Computed values

Compound & Space group & Method & ⟨ε_2^inter⟩ (800–2500 nm) \\
\hline
Mg2Ge & P-62m & r2SCAN & 7.4 \\